## BaCaZn$_{4}$O$_{6}$ in C2/m, #12
DFT-r2SCAN results
remark: doubtful: the cell and its end members may not have kept one structure
enthalpy of mixing ΔH$_{mix}$ from the Immm end members BaZn$_{2}$O$_{3}$ and CaZn$_{2}$O$_{3}$: 32.18 meV/atom